compound, symmetry, method, "theoretical E_g,dir − E_g (LAK) [eV]"
ZnAl2Se4 (zinc aluminum selenide), "I-4, No. 82", LAK, 0.00
beta-dimagnesium silicide, -, LAK, 1.92